{"formula": "orthorhombic Ga3AlBP5", "sg": "Imm2, no. 44", "xc": "DFT (PBEsol)", "remark": "doubtful", "mean clamped-ion dielectric constant": 10.66, "mean phonon thermal conductivity κ_ph at a temperature of 300 K [W m⁻¹ K⁻¹]": 27.40, "average lattice thermal conductivity of the isotopically pure crystal at 300 K [W m⁻¹ K⁻¹]": 28.49, "direction-averaged n(0)": 3.265}
{"formula": "rhombohedral ordered MgAl1.5In0.5Se4", "sg": "R-3m, no. 166", "xc": "r2SCAN meta-GGA", "mean clamped-ion dielectric constant": 6.330, "direction-averaged n(0)": 2.516}
{"formula": "YAgTeSe", "sg": "Cmm2", "xc": "r2SCAN meta-GGA", "remark": "doubtful", "mean clamped-ion dielectric constant": 8.937, "direction-averaged n(0)": 2.990}
{"formula": "tetragonal Rb2NbSeCl5", "sg": "I4mm, no. 107", "xc": "HLE16", "mean clamped-ion dielectric constant": 2.920, "direction-averaged n(0)": 1.709}
{"formula": "Na3Sr3P2Sb", "sg": "P-62m", "xc": "DFT (PBEsol)", "remark": "doubtful", "mean clamped-ion dielectric constant": 8.690, "mean phonon thermal conductivity κ_ph at a temperature of 300 K [W m⁻¹ K⁻¹]": 1.657, "lattice thermal conductivity perpendicular to the c axis at 300 K [W m⁻¹ K⁻¹]": 1.659, "κ_L,c(300 K) [W m⁻¹ K⁻¹]": 1.653, "average lattice thermal conductivity of the isotopically pure crystal at 300 K [W m⁻¹ K⁻¹]": 1.659, "direction-averaged n(0)": 2.948}
{"formula": "rhombohedral RbK4AuSb2", "sg": "R-3m, no. 166", "xc": "DFT (PBEsol)", "remark": "doubtful", "mean clamped-ion dielectric constant": 7.009, "direction-averaged n(0)": 2.647}
{"formula": "tetragonal CsLiZnSe2", "sg": "I-4m2, no. 119", "xc": "HLE16", "mean clamped-ion dielectric constant": 3.913, "direction-averaged n(0)": 1.978}
{"formula": "cubic FrCsAgInCl6", "sg": "F-43m, no. 216", "xc": "DFT (PBEsol)", "remark": "doubtful", "mean clamped-ion dielectric constant": 4.050, "direction-averaged n(0)": 2.012}
{"formula": "BaPtWO6", "sg": "P312", "xc": "DFT-LDA", "mean clamped-ion dielectric constant": 5.181, "direction-averaged n(0)": 2.276, "birefringence (n_e − n_o)": -0.562}
{"formula": "Na3InI6", "sg": "R-3", "xc": "DFT (PBEsol)", "mean clamped-ion dielectric constant": 4.337, "direction-averaged n(0)": 2.083}
{"formula": "brownmillerite Sr2In2O5", "case": "-1.6% axial strain in the [100] direction", "xc": "DFT (PBEsol)", "remark": "doubtful", "mean clamped-ion dielectric constant": 4.318, "direction-averaged n(0)": 2.078}
{"formula": "monoclinic K3Sc3TeSe5", "sg": "Cm, no. 8", "xc": "DFT (PBEsol)", "mean clamped-ion dielectric constant": 7.049, "direction-averaged n(0)": 2.655}